First-principles data

a-InGaZnO4 model prepared by cooling at 270 K/ps, 12 O atoms (those within 4 Å of the defect) at an O vacancy (charge 0; the missing O was bonded to 1 In, 1 Ga and 1 Zn; nearest metals Ga at 1.6 Å, In at 2.4 Å, Zn at 2.5 Å, Zn at 2.8 Å and In at 3.0 Å)
functional: r²SCAN
remark: not checked against measurements; a learned potential made the glass; it may ionize in a larger cell
initial-state contribution to the mean oxygen 1s binding-energy shift from the same atoms in the absence of the defect: 0.05 eV